Calculated properties

| crystal | system | method | remark | segregation energy from a substitutional site in bulk RuAl (negative if bound) [eV] |
|---|---|---|---|---|
| P on a Ru site at the Σ9 (221)[1-10] symmetric tilt grain boundary of CsCl-structured RuAl | substituting for Ru 1.6 Å from the boundary plane, one solute atom per 0.80 nm² | r2SCAN meta-GGA | not checked against measurements; the solute relaxes over 1 Å off that site | -1.68 |